Q: What does HSE06 give for P vacancy in Ca4AsPO [I4mm] (remark: further charges may be stable)?
A: The (3+/2+) charge transition level above the VBM is 0.26 eV, the (3+/2+) charge transition level below the CBM is 1.77 eV, the (2+/+) charge transition level above the VBM is 1.00 eV, the (2+/+) charge transition level below the CBM is 1.03 eV, the (+/0) charge transition level above the VBM is 2.03 eV and the (+/0) charge transition level below the CBM is 0.00 eV.

Task: estimate the HSE06 result for a Te-on-Hg antisite defect in HgCd$_3$Te$_4$ [P-4m2].
Answer: (2+/+) charge transition level above the VBM 0.19 eV, (2+/+) charge transition level below the CBM 0.92 eV, (+/0) charge transition level above the VBM 0.34 eV, (+/0) charge transition level below the CBM 0.78 eV, (0/2-) charge transition level above the VBM 1.00 eV and (0/2-) charge transition level below the CBM 0.12 eV

Q: What does DD-RSH-CAM give for a vacant Te site in ScAlTeO$_6$ [P-31c] (remark: further charges may be stable)?
A: The (3+/+) charge transition level above the VBM is 2.65 eV, the (3+/+) charge transition level below the CBM is 4.50 eV, the (+/0) charge transition level above the VBM is 3.12 eV, the (+/0) charge transition level below the CBM is 4.03 eV, the (0/2-) charge transition level above the VBM is 3.83 eV and the (0/2-) charge transition level below the CBM is 3.32 eV.

Q: What does r2SCAN+rVV10 with HSE06 band edges give for Se-site I in Ga$_2$SbSe$_4$ [P4/nnc]?
A: The (+/3-) charge transition level above the VBM is 1.72 eV and the (+/3-) charge transition level below the CBM is 0.76 eV.